First-principles data

## Cmcm NaAlF4(010) on P3221 SiO2(10-10)
r2SCAN+rVV10 results
shortest distance across the interface: 1.71 angstrom

## R-3m NaHF2 (11-20) deposited on Fd-3m Si (110), coincidence cell 3
r2SCAN+rVV10 with HSE06 band edges results
ΔEv (film relative to the substrate): -6.24 eV
ΔEc (film relative to the substrate): 2.06 eV

## R-3m NiBr2 (0001)/P63/mmc MoS2 (0001)
r2SCAN+rVV10 results
W_sep: 0.258 J/m2
shortest distance across the interface: 3.55 angstrom
interface dipole: -0.0855 eV

## Fm-3m Cu (100)/C2/c LuNbO4 (010)
r2SCAN+rVV10 results
shortest distance across the interface: 2.05 angstrom
interface dipole: 0.574 eV

## I4/mcm CsN3(110) on P4mm BaTiO3(210)
r2SCAN+rVV10 results
W_sep: 0.963 J/m2
shortest distance across the interface: 2.76 angstrom
interface dipole: -2.30 eV

## Fm-3m Cu (100)/Fm-3m TmN (100) interface
r2SCAN+rVV10 with HSE06 band edges results
remark: this method failed a lab check: a barrier's change between two metals on one substrate; 4f levels left out
barrier height ΦBn: -0.148 eV
barrier height ΦBp: 1.08 eV

## I4/mmm ZrAl3(001) on Fm-3m Na2Se(111)
r2SCAN+rVV10 results
remark: this method failed a lab check: work of separation
W_sep: 0.538 J/m2

## I4/mmm Bi2O2Se(101) on P63/mmc BaAgP(0001)
r2SCAN+rVV10 with HSE06 band edges results
ΔEv (film relative to the substrate): -1.74 eV
ΔEc (film relative to the substrate): -1.53 eV

## P63/mmc C(0001) on R3m MoS2(0001)
r2SCAN+rVV10 with HSE06 band edges results
remark: this method failed a lab check: a barrier's change between two metals on one substrate
barrier height ΦBn: 0.319 eV
barrier height ΦBp: 1.09 eV

## I-4 ZnGa2Se4 (001) deposited on Fm-3m SrO (100), coincidence cell 2
r2SCAN+rVV10 with HSE06 band edges results
ΔEv (film relative to the substrate): 0.659 eV
ΔEc (film relative to the substrate): -1.69 eV

## Au(001) on HfO2(111) (baddeleyite structure)
r2SCAN+rVV10 results
separation between the metal and substrate slabs: 2.03 angstrom

## Fm-3m LiBr(110) on I-42d CuGaSe2(110)
r2SCAN+rVV10 results
W_sep: 0.599 J/m2
shortest distance across the interface: 2.54 angstrom
interface dipole: -0.764 eV